Calculated properties

SbNOF8 [P1] by r²SCAN → ΔEf -1.59 eV per atom
rhombohedral Al4CuO8H3 [R-3m] by r²SCAN → ΔEf -2.42 eV per atom
tetragonal Be3MgS4 [I-42m] by HSE06 → calculated energy gap 4.08 eV
orthorhombic TiPt2O6 [Pnnm] by r²SCAN+U → a-axis lattice thermal conductivity κ_lat at 300 K (r2SCAN+U, phonon BTE) 14.06 W/m-K, b-axis lattice thermal conductivity κl at T = 300 K from Boltzmann transport theory at the r²SCAN+U level 17.38 W/m-K, r²SCAN+U Boltzmann transport lattice thermal conductivity κ_lat along [001] at 300 K 41.39 W/m-K, maximum directional κL at 300 K from the r2SCAN+U phonon Boltzmann transport equation 41.39 W/m-K, MFP above which phonons contribute half of κL at 300 K from the Boltzmann transport equation with r²SCAN+U 71.0 nm, average κL at 300 K without isotope scattering (r2SCAN+U, phonon BTE) 24.45 W/m-K
triclinic GeCOF6 [P1] by rev-vdW-DF2 → net magnetic moment μ 0.00 μB per atom
rhombohedral WTa9 [R-3m] by r²SCAN → net magnetic moment μ 0.00 μB per atom
rhombohedral Sn2CuIr2ZrHfLi [R3m] by r²SCAN+rVV10 → theoretical density 12.03 g cm⁻³, decomposition energy ΔEd (compound minus competing phases) 45 meV atom⁻¹, cohesive energy (E_coh) 5.75 eV per atom
rhombohedral Mg3B5C [R32] by r²SCAN → net magnetic moment μ 0.00 μB per atom
triclinic W4Li2O8I3Br7 [P-1] by r²SCAN+rVV10 → volume 23.1 Å^3/atom
trigonal Ti4Ag2O9 [P-3c1] by HSE06 → net magnetic moment μ 0.00 μB per atom
triclinic Cr3FeTb4O12 [P-1] by r²SCAN+rVV10 (remark: 4f moments left out) → net magnetic moment μ 0.10 μB per atom
rhombohedral Zn9Cu6Mg2Ca2 [R-3m], (10-11) face by r²SCAN → workfunction 3.55 eV